Simulation summary

Crystal & Space group & Functional & Result \\
\hline
In6MoO12 & R-3, No. 148 & r²SCAN & cell volume per atom 12.3 Å3/atom \\
Al2Ir2MgNiTi2 & P-4m2, No. 115 & r²SCAN & electric field gradient Vzz at Mg 0.21 ×10²¹ V/m²; asymmetry parameter of the electric field gradient at Mg 0.02; absolute value of eQV_zz/h at the magnesium nucleus 1.03 MHz; highest Mg NQR frequency 0.309 MHz; electric field gradient Vzz at Ti -1.35 ×10²¹ V/m²; asymmetry parameter of the electric field gradient at Ti 0.67 \\
CuAu5 & P4/mmm & r²SCAN & interband contribution to ε2 at 3 eV 7.1; interband contribution to ε2 at 5 eV 4.7 \\
Ac2NpRb3S6 & C2/m, No. 12 & r2SCAN+rVV10 & Np–S nearest-neighbor distance 2.87 Å; Ac–S nearest-neighbor distance 2.99 Å; Rb–S nearest-neighbor distance 3.34 Å \\
Al2CGe2Sc2 & I4/mmm, No. 139 & r²SCAN & Sc 3d projected DOS at the Fermi level (states/eV per Sc atom) 0.14; Al 3p projected DOS at the Fermi level (states/eV per Al atom) 0.019; Ge 4s projected DOS at the Fermi level (states/eV per Ge atom) 0.003; Ge 4p projected DOS at the Fermi level (states/eV per Ge atom) 0.12; C 2p projected DOS at the Fermi level (states/eV per C atom) 0.048 \\
Pd2Au8Sn & C2/m & r²SCAN & heat of formation -0.06 eV atom⁻¹ \\
BaCaMg2Ag4 & R-3m & r²SCAN & electric field gradient Vzz at Ba -9.15 ×10²¹ V/m²; asymmetry parameter of the electric field gradient at Ba 0.00; absolute value of eQV_zz/h at the barium nucleus 52.2 MHz; highest Ba NQR frequency 26.1 MHz; electric field gradient Vzz at Ca -1.47 ×10²¹ V/m²; asymmetry parameter of the electric field gradient at Ca 0.00 \\
AgCu2GaTe4 & I-42m, No. 121 & r2SCAN+rVV10 & interband contribution to ε2 at 0.5 eV 28; interband contribution to ε2 at 0.75 eV 22; interband contribution to ε2 at 1 eV 9.7; interband contribution to ε2 at 1.25 eV 4.8; interband contribution to ε2 at 1.5 eV 2.7; interband contribution to ε2 at 2 eV 0.78 \\
Ag2BaGeS2Se2 & C2, No. 5 & r2SCAN+rVV10 & electric field gradient Vzz at Ge 1.69 ×10²¹ V/m²; asymmetry parameter of the electric field gradient at Ge 0.27; absolute value of eQV_zz/h at the germanium nucleus 8.03 MHz; highest Ge NQR frequency 1.33 MHz; electric field gradient Vzz at Se 28.7 ×10²¹ V/m²; asymmetry parameter of the electric field gradient at Se 0.68 \\
Ba8GaN2 & C2/m, No. 12 & r2SCAN+rVV10 & calculated Eg 0.00 eV \\
GaTi2 & P63/mmc, No. 194 & r²SCAN & magnetization 0.18 T; Fermi-level spin polarization 24 % \\
CuF8KPd2 & P-1, No. 2 & HSE & largest sphere-integrated Cu moment magnitude 0.83 μ_B; largest sphere-integrated Pd moment magnitude 0.35 μ_B \\